DFT results

1. Ir2FeSn in Fm-3m: DFT-LDA formation energy 0.1 eV per atom
2. KLiTaNbO6 in R3, rhombohedral: GGA-PBEsol formation energy -2.6 eV per atom
3. ZrAl3-type Pd3In in I4/mmm, started as I4/mmm (form 1): GGA-PBE (remark: doubtful: it includes the strain energy of another functional's geometry) formation energy -0.4 eV per atom
4. InGaN2 in R3m, rhombohedral: PET-OMat-S (machine-learned potential) formation energy -0.2 eV per atom